DFT results

compound & space group & system & functional & result \\
\hline
PtNi6 & C2/m, No. 12 & (010)-layered antiferromagnetic order & LDA & net spin moment 0.0 Bohr magnetons per atom \\
YScGa2O6 & P21/c & -3% biaxial strain in the (001) plane & HSE06 & calculated lowest direct band-gap energy E_dir 4.214 eV \\
RhAl & P63/mmc & - & PBEsol & density of states within about 0.2 eV of the Fermi energy 0.620 states/eV per atom; direction-averaged ω_p 6.620 eV; intraband plasma energy for polarisation parallel to the basal plane 5.936 eV; ω_p ∥ c 7.810 eV; product of resistivity and electron mean free path, averaged over directions 7.483 10⁻¹⁶ Ω m²; resistivity–mean free path product in the basal plane 8.849 10⁻¹⁶ Ω m² \\
Al3As2Sb & P3m1, No. 156 & biaxially strained by +1.5% in the (10-10) plane, cell otherwise fixed & r²SCAN+rVV10 & calculated bandgap 0.9 eV \\